DFT results

Mg3Al2Si3O12 [Ia-3d] by r2SCAN shifted to the HSE06 gap → energy at which direct absorption first reaches 10 per micrometre 8.13 eV, direct optical absorption coefficient α at λ = 589 nm 0.00 per μm, maximum theoretical PV efficiency for a 0.5-micrometer-thick absorber (direct absorption only) 0.0 %
Tl₃Y₃NpS₈ [R-3m] by HSE06 hybrid DFT → computed direct band gap 2.01 eV
CaPuO₂I [P2₁/m] by r2SCAN+U → maximum local spin magnetic moment μ_spin within a sphere 4.19 μ_B, ΔE (lowest non-altermagnetic order minus lowest altermagnetic order) -8.5 meV per magnetic atom
Y₂TeO₆ [P2₁/c] by r2SCAN meta-GGA → n-type DOS effective mass 0.84 mₑ, electron effective density of states (Nc) at 300 K 1.9e+19 per cm³, energy separation between the two lowest conduction bands 0.03 eV, hole eff. mass 6.4 mₑ, valence band DOS mass 8.6 mₑ, effective density of states in the valence band at 300 K 6.3e+20 per cm³